formula, symmetry, functional, remark, magnetic moment per atom [Bohr magnetons per atom]
HfSe3, P21/m, r²SCAN, -, 0.00
V₅SiC₂, "I4/mcm, tetragonal", r²SCAN, -, 0.00
NbCrCo, Amm2, r²SCAN, the magnetic order is undecided, 0.61
Cd₂HgTe₃, "Cc, monoclinic", r²SCAN+rVV10, -, 0.00
Al₃Pd₂Ti, "P4/mmm, tetragonal", r²SCAN, -, 0.00
Ni₅TiSc₄, "P4/mmm, tetragonal", r²SCAN, -, 0.00
Hf2TiN3, P63mc, r²SCAN, -, 0.00
Ni₃Sc₄Si, "Pmm2, orthorhombic", r²SCAN, -, 0.00
Ruddlesden-Popper Sr3Fe2O6, I4/mmm, HSE06, -, 0.00
cubic MnRbF₃, -, r²SCAN+U, -, 0.00
C₆H₅OF, "P2₁, monoclinic", HSE06+D3, -, 0.00
Al₄CoY₂Ge₂, "I4/mmm, tetragonal", r²SCAN, -, 0.00